{"compound": "C6H6In2F2O4", "space_group": "P-1", "system": "at 2 GPa", "method": "DD-RSH-CAM", "theoretical band gap [eV]": 5.59}